First-principles data

[r2SCAN] Al₉Co₂Y [P6/mmm]: ε_1 at 633 nm = -1.3, imaginary relative permittivity (2nk) at 633 nm = 31
[r2SCAN] NiCoFeV [Pmmm]: ε_1 at 633 nm = 3.1, imaginary relative permittivity (2nk) at 633 nm = 49